Computed values

When MgV2P2O10 [C2/m] (+2% uniaxial strain along [010]) is calculated with HSE06 hybrid DFT, the magnetization M is 0.13 μB per atom. We ran DD-RSH-CAM on CsOsF6 [R-3m] (+1% uniaxial strain along [1-100]) and found that its magnetization M is 0.38 μB per atom.